{"formula": "C14H12F2N4O4", "sg": "No. 9", "xc": "r²SCAN+rVV10", "electrons per atom (filled shells, N 2p)": 3.6, "band centre from the valence band top (filled shells, N 2p) [eV]": -4.46, "electrons per atom (filled shells, F 2p)": 5.3, "band centre from the valence band top (filled shells, F 2p) [eV]": -5.61}
{"formula": "intermetallic YSnBi", "sg": "No. 63", "xc": "r²SCAN+rVV10", "states at the Fermi level [per eV per atom]": 0.33}
{"formula": "Y2Rh3GaSi4", "sg": "P-4m2", "xc": "r2SCAN", "unscreened plasma energy of free electrons [eV]": 4.58, "least unscreened plasma energy over polarisations [eV]": 2.76, "lowest plasmon [eV]": 17.74, "plasmonic quality −ε1/ε2 at 633 nm": 0.18, "sunlight absorbed by an opaque piece [%]": 42, "daylight through a 10 nm film [%]": 36}
{"formula": "CuAl2O4", "sg": "P1", "xc": "r²SCAN+U", "mean Bader basin volume (Cu) [Å³]": 9.6, "mean Bader basin volume (Al) [Å³]": 3.3, "mean Bader basin volume (O) [Å³]": 12.4}
{"formula": "τ1-Fe3Al3Si2", "xc": "r2SCAN", "electrons per atom (filled shells, Fe 3d)": 7.1, "band centre from the Fermi level (filled shells, Fe 3d) [eV]": -2.06, "electrons per atom (filled shells, Al 3p)": 2.2, "band centre from the Fermi level (filled shells, Al 3p) [eV]": -4.37, "electrons per atom (filled shells, Si 3p)": 2.8, "band centre from the Fermi level (filled shells, Si 3p) [eV]": -4.74}
{"formula": "HfPt5", "sg": "Cmmm", "xc": "r2SCAN", "shear modulus [GPa]": 87.8, "Young's modulus [GPa]": 236, "Poisson ratio": 0.34, "density [g/cm³]": 20.1, "hydrostatic bulk modulus [GPa]": 248, "universal anisotropy index": 0.40}
{"formula": "intermetallic Ag8In3", "sg": "No. 12", "xc": "r2SCAN", "volume [Å³/atom]": 18}
{"formula": "LaGaV2O8", "sg": "P-3m1", "xc": "r2SCAN", "energy above hull [meV/atom]": 52, "cohesive energy [eV/atom]": 5.99, "density [g/cm³]": 4.30}
{"formula": "intermetallic Sc2ZrZn", "sg": "No. 123", "xc": "r2SCAN", "plasma frequency [eV]": 2.56, "rms Fermi velocity [×10⁵ m/s]": 2.41, "resistivity times mean free path [×10⁻¹⁶ Ω m²]": 20.4, "lowest plasma frequency [eV]": 2.35, "highest plasma frequency [eV]": 2.66, "resistivity times mean free path along best axis [×10⁻¹⁶ Ω m²]": 19.1}
{"formula": "sodium europium aluminum phosphide Na3Eu3AlP4", "sg": "No. 186", "xc": "r²SCAN+U", "mean spins with what they induce (Eu) [μB]": 6.98}
{"formula": "intermetallic La2MgAg", "sg": "No. 123", "xc": "r2SCAN", "permittivity at 633 nm (ε1)": -6.7, "permittivity at 633 nm (ε2)": 15}
{"formula": "Ba2NpS4", "sg": "Pbam", "xc": "r²SCAN+rVV10", "energy above hull [meV/atom]": 26, "cohesive energy [eV/atom]": 5.32, "density [g/cm³]": 5.19, "formation energy with spin-orbit coupling [eV/atom]": -2.236}